## MgTe2Zn (space group I-42d, #122), Zn vacancy
r2SCAN+rVV10 with HSE06 band edges results
remark: further charges may be stable
emission FWHM at room temperature for electron capture in charge state -1: 0.34 eV

## defect chalcopyrite zinc thiogallate, N dopant on a S site
r2SCAN with HSE06 band edges results
emission FWHM at room temperature for electron capture in charge state 0: 0.43 eV

## Si2ON2 (space group Cmc21), Sb on Si's site
r2SCAN with HSE06 band edges results
remark: further charges may be stable
emission FWHM at room temperature for electron capture in charge state 0: 0.76 eV

## B6Ba7O18Zr (space group R-3, #148), Ho dopant on a Ba site, crystallographic site 3a located at 0, 0, 0
r2SCAN with HSE06 band edges results
remark: further charges may be stable
photoluminescence linewidth at room temperature for recombination of a valence-band hole with the defect in charge state 0: 0.78 eV